| compound | symmetry | case | theory | mean surface energy [J/m²] | mean tensile surface stress averaged over directions [N/m] |
|---|---|---|---|---|---|
| Mn2VGe | Fm-3m | (111) surface, ending in half a plane of Mn over Ge and, on the other side, ending in half a plane of Mn over V | r2SCAN | 1.75 | 1.3 |
| monoclinic FeNiP$_{6}$ (110) | C2/m | top layer half a layer of P, then 2 P | r2SCAN | 1.54 | 0.1 |
| cubic Fe$_{9}$Co$_{7}$ (100) | Pm$\bar{3}$m | top layer 4 Co, then 4 Fe and, on the other side, top layer 4 Fe, then FeCo$_{3}$ | r2SCAN | 3.02 | 2.7 |
| hexagonal BaSrNi$_{4}$Ge$_{2}$ (10$\bar{1}$0) | P$\bar{6}$m2 | top layer half a layer of BaNi$_{2}$, then SrNi$_{2}$ and, on the other side, top layer half a layer of BaNi$_{2}$, then 2 Ge | r2SCAN | 1.28 | 0.7 |
| HfFeSi | Pnma | (100) surface, ending in Hf over Hf and, on the other side, ending in Fe over Si | r2SCAN | 2.76 | 1.9 |
| Ca2Pd2Ge | Fdd2 | (111) surface, ending in half a plane of CaPd over Ca | r2SCAN | 1.00 | 1.1 |
| monoclinic La$_{6}$SiP$_{2}$Se$_{3}$ (001) | C2/m | top layer P, then La, Se, La and P and, on the other side, top layer La, then Se, La and Si | r2SCAN+rVV10 | 1.42 | 0.0 |
| monoclinic Hg$_{2}$ZnSe$_{3}$ (110) | Cc | top layer Se, then Hg and, on the other side, top layer Hg, then Se and Hg | r2SCAN+rVV10 | 0.47 | 0.0 |
| triclinic Ti$_{8}$GeSi$_{7}$ (01$\bar{1}$) | P$\bar{1}$ | top layer Ti, then Si, Si, Ti and TiGe and, on the other side, top layer TiGe, then TiSi | r2SCAN | 2.09 | 1.3 |
| rhombohedral MgCdTeSe (10$\bar{1}$4) | R3m | top layer Cd, then Te and, on the other side, top layer Mg, then Se | r2SCAN+rVV10 | 0.58 | 0.6 |
| hexagonal UCr$_{6}$P$_{4}$ (0001) | P$\bar{6}$m2 | top layer UCr$_{3}$P, then Cr$_{3}$P$_{3}$ and, on the other side, top layer Cr$_{3}$P$_{3}$, then UCr$_{3}$P | r2SCAN | 1.82 | 0.0 |
| hexagonal TiS (10$\bar{1}$0) | P$\bar{6}$m2 | top layer Ti, then S and, on the other side, top layer S, then Ti | r2SCAN | 1.78 | 1.3 |
| rhombohedral Ta$_{6}$C$_{3}$N (0001) | R3 | top layer half a layer of C, then N and, on the other side, top layer half a layer of C, then 3 Ta, C and C | r2SCAN | 3.21 | -0.2 |
| Ca4MgAu | F-43m | (110) surface, ending in 5 Ca over Au and, on the other side, ending in Mg over Ca6Mg2Au2 | r2SCAN | 0.66 | 0.2 |
| hexagonal Nb$_{3}$VSe$_{6}$ (0001) | P6$_{3}$22 | top layer V, then 3 Se and, on the other side, top layer 3 Se, then 3 Nb | r2SCAN | 0.89 | 0.1 |
| hexagonal TiPdAl (10$\bar{1}$1) | P6$_{3}$/mmc | top layer Al, then Ti and, on the other side, top layer Pd, then Ti | r2SCAN | 2.01 | 1.6 |